Computed values

the reaction CH3C(CH3)NCHCHN* → CH3C(CH2)NCHCHN* + H* on Al-terminated NiAl(100) / RPBE//rev-vdW-DF2 (remark: not checked against measurements) / reaction energy for separately adsorbed reactants and products: -0.37 eV
a-SiOC (9 at.% C, H-free, Si₄₂C₁₀O₆₄ supercell), reaction Si-C + H2S → Si-SH + H-C of one molecule with one Si-C bond, r(Si–C) = 1.94 Å, one bond selected for low E_TS, attacked Si CN = 3 (O) + 1 (C), leaving C CN = 4 (Si), θ(Si–C–Si) = 106°/110°/114° to this bond / r2SCAN+rVV10 (remark: this method missed its lab check on reaction energies; the glass is a bond-switching model) / net reaction energy E_rxn (reference: molecule in vacuum and empty glass matrix, negative values favorable): -0.30 eV